HSE06 predicts that PbTi2SnO6 [P4/mmm] (at 3 GPa) has a computed smallest direct gap of 2.289 eV.
r2SCAN predicts that cubic Rb2S ((001)-plane biaxial strain: -3%, cell clamped out of plane) has a computed smallest direct gap of 2.930 eV.